We ran HSE06 on a neutral missing iridium atom (next to 8 Ir and 4 Pt) in Fe-Ir-Pt compound FeIr<sub>6</sub>Pt (P4/mmm) (32-atom cell) and found that its density of states within about 0.4 eV of the Fermi energy is 0.686 states/eV per atom, its spin polarization P close to the Fermi level is 0.44 %, its net spin magnetisation per cell is 13.94 μ_B and its largest atomic spin magnetic moment is 3.645 μ_B.
We ran PBEsol on VCo2Ga (Fm-3m) and found that its density of states within about 0.4 eV of the Fermi energy is 0.719 states/eV per atom, its spin polarization P close to the Fermi level is 42.34 % and its largest atomic spin magnetic moment is 0.916 μ_B.
We ran HSE06 on the Pt-Ni-Cu compound Pt<sub>4</sub>NiCu<sub>11</sub> (Fmmm) and found that its density of states within about 0.4 eV of the Fermi energy is 0.351 states/eV per atom.
We ran optPBE-vdW on a neutral Ag vacancy (site 2 of 3) in Ag5Al (Pmmn) (24-atom cell) and found that its density of states within about 0.4 eV of the Fermi energy is 0.303 states/eV per atom.
We ran r2SCAN on a neutral Cu-on-Ga antisite (3-fold site) in La2Cu3Ga6 (P31m) (33-atom cell) and found that its density of states within about 0.4 eV of the Fermi energy is 0.481 states/eV per atom.
When neutral calcium on the indium site in calcium indium silicide Ca<sub>5</sub>InSi<sub>2</sub> (Fmmm) (32-atom cell) is calculated with r²SCAN+SOC, the density of states within about 0.4 eV of the Fermi energy is 0.487 states/eV per atom.
We ran AM05 on C15 NbCo2 (Fd-3m) and found that its density of states within about 0.4 eV of the Fermi energy is 1.553 states/eV per atom.
When lead replacing aluminum (site 4 of 4) in Sc-Hf-Al compound ScHf<sub>2</sub>Al<sub>9</sub> (P4/mmm) (1 in 36) is calculated with PBEsol, the density of states within about 0.4 eV of the Fermi energy is 0.389 states/eV per atom.
We ran HSEsol on neutral interstitial gold in zirconium gold germanide ZrAuGe<sub>2</sub> (C2/m) (32-atom cell) and found that its density of states within about 0.4 eV of the Fermi energy is 0.320 states/eV per atom.
We ran HSE06 on a neutral missing chromium atom in Nb-Cr-Mn compound Nb<sub>2</sub>CrMn (P4/mmm) (32-atom cell) and found that its density of states within about 0.4 eV of the Fermi energy is 0.548 states/eV per atom.
When selenium replacing phosphorus in Nb<sub>5</sub>B<sub>2</sub>P (I4/mcm) (25% Se) is calculated with PBEsol, the density of states within about 0.4 eV of the Fermi energy is 0.314 states/eV per atom.
When iridium replacing platinum in Pt-Al compound Pt<sub>2</sub>Al (Fm-3m) (1 in 16) is calculated with r2SCAN, the density of states within about 0.4 eV of the Fermi energy is 0.323 states/eV per atom.